Q: What does r2SCAN molecular dynamics give for one impact of a neutral 15 eV He atom on pristine W(100) (incident along the normal, on a line that passes 1.63 Å from W at the top and 1.06 Å from W 1.5 Å below the top, slab at 0 K) (remark: one trajectory, not a mean)?
A: The He projectile depth at deepest penetration (from the topmost host atom, positive downward) is 2.31 Å, the closest approach d<sub>min</sub> of the incident particle to any W atom is 1.18 Å and the maximum recoil energy of any W target atom is 1.37 eV.